| Formula | Symmetry | Case | Theory | Computed bandgap [eV] |
|---|---|---|---|---|
| Hf2ZrSSe5 | Cm | +2% biaxial (001) strain at constant perpendicular cell length | HSE06+D3 | 1.45 |